Computed values

When As1 B2 Bi1 (R3m, no. 160) (+1% strain applied along the [11-20] axis) is calculated with PBEsol, the energy relative to the unstrained cell is 1.052 meV/atom and the uniaxial stress, positive in tension is 1.974 GPa.
When MgZnS2 (P-4m2) (-0.75% biaxial strain in the (001) plane) is calculated with SevenNet-l3i5 (machine-learned potential), the energy relative to the unstrained cell is 0.519 meV/atom and the mean in-plane stress, positive in tension is -0.513 GPa.
When I7 Nb3 Te1 (P3m1, no. 156) (-0.8% strain applied along the [11-20] axis) is calculated with PET-OMAD-S+D3(BJ) (machine-learned potential), the energy relative to the unstrained cell is 0.524 meV/atom and the uniaxial stress, positive in tension is -0.733 GPa.
When Pt1 S2 Se2 Ti1 (P-3m1, no. 164) (-2.25% (11-20) biaxial strain, out-of-plane dimension fixed) is calculated with BEEF-vdW, the energy relative to the unstrained cell is 4.795 meV/atom and the mean in-plane stress, positive in tension is -1.389 GPa.